Calculated properties

Formula, System, Method, Remark, C_Q(¹⁷O) [MHz], Quadrupole asymmetry parameter η
low-density a-InGaZnO4 model with ρ = 4.75 g·cm⁻³, "O atom (bonded to 1 In and 3 Zn; 3.03 Å from the defect) at an O vacancy holding one H (charge -1; as H on metal; the missing O was bonded to 3 In; nearest metals In at 1.6 Å, In at 1.9 Å, In at 2.1 Å, Zn at 3.0 Å and Zn at 3.3 Å)", DFT (r2SCAN), "such values missed their lab check; a learned potential made the glass; it may ionize in a larger cell; metals trap two of the electrons, and in HSE06 such forms are almost never as stable as charge +1; the sign means little, as η is near 1", 1.17, 0.99